1. monoclinic HfO2 (space group P21/c), Ba on Hf's site next to F on O's site, charge 0, spin 1/2, on the O site with 3 Hf at a mean 2.08 Å, about C1 symmetry, nucleus: Hf with 7 O at 1.98 to 2.36 Å, 2.27 Å from the atom with the most spin: DD-PBE0 on HSE06 geometries (remark: this charge is never the stable one; the isotropic part lacks core polarization) isotropic ¹⁷⁷Hf hyperfine coupling a -20.0 MHz, axial ¹⁷⁷Hf hyperfine coupling b (A∥ = a + 2b) -0.60 MHz